Computed values

Calculations on the (100) facet of MnP-type platinum silicide (t_film = 11.2 Å) with DFT (PBEsol) yield a work function of 5.05 eV. Experimentally, PtSi (Pnma) has a work function of 5.4 eV (approximate mid-value of reported values).